Computed values

At the PET-OMat-S (machine-learned potential) level, $\mathrm{Se_{S}}$ (site 1 of 4) in monoclinic TaSn$_{3}$S$_{8}$ [P2/m] (1 out of 16) (remark: doubtful: it includes the strain energy of another functional's geometry) shows a substitutional energy of 0.09 eV.